DFT results

amorphous In-Ga-Zn-O (In:Ga:Zn = 3:2:1), In atom (bonded to 6 O; 2.85 Å from the defect) at an O vacancy holding two H (charge +2; as one H on metal and a hydroxyl; the missing O was bonded to 3 In and 1 Ga; nearest metals In at 2.1 Å, In at 2.2 Å, Ga at 2.4 Å, In at 2.4 Å and Ga at 3.7 Å)
functional: r2SCAN
remark: not checked against measurements; a learned potential made the glass; without the cell's charged background, about 0.2 eV higher per unit of positive charge; with the core hole its sign may differ
initial-state In 1s binding-energy shift (relative to its element's mean in the defect-free film): -0.29 eV
initial-state In 1s binding-energy shift (relative to the same atom without the defect): 0.12 eV

a-In-Ga-O (cation ratio In:Ga = 2:1), In atom (bonded to 5 O; to 6 O without the defect; 2.47 Å from the defect) at an O vacancy (charge +2; the missing O was bonded to 4 In; nearest metals In at 2.3 Å, In at 2.3 Å, In at 2.5 Å, In at 2.7 Å and Ga at 3.8 Å)
functional: r2SCAN
remark: not checked against measurements; a learned potential made the glass; without the cell's charged background, about 0.2 eV higher per unit of positive charge; with the core hole its sign may differ
initial-state In 1s binding-energy shift (relative to its element's mean in the defect-free film): -0.13 eV
initial-state In 1s binding-energy shift (relative to the same atom without the defect): -0.19 eV

amorphous In-Zn oxide (In:Zn = 2:1), In atom (bonded to 6 O; 3.40 Å from the defect) at interstitial H (charge -1; as H on metal; nearest metals In at 1.8 Å, In at 1.9 Å, In at 3.0 Å, In at 3.4 Å and Zn at 3.7 Å)
functional: r2SCAN
remark: not checked against measurements; a learned potential made the glass; usually not the lowest form at this charge; includes a lasting rearrangement of the glass; without the cell's charged background, about 0.2 eV higher per unit of positive charge; with the core hole its sign may differ
initial-state In 1s binding-energy shift (relative to its element's mean in the defect-free film): -0.11 eV
initial-state In 1s binding-energy shift (relative to the same atom without the defect): 0.08 eV

amorphous In-Ga-Zn oxide (In:Ga:Zn = 4:1:1), In atom (bonded to 6 O; 2.58 Å from the defect) at interstitial H (charge +1; as a hydroxyl; nearest metals In at 2.4 Å, In at 2.6 Å, In at 2.7 Å, Ga at 2.8 Å and Ga at 2.8 Å)
functional: r2SCAN
remark: not checked against measurements; a learned potential made the glass; includes a lasting rearrangement of the glass; without the cell's charged background, about 0.2 eV higher per unit of positive charge; with the core hole its sign may differ
initial-state In 1s binding-energy shift (relative to its element's mean in the defect-free film): -0.09 eV
initial-state In 1s binding-energy shift (relative to the same atom without the defect): 0.09 eV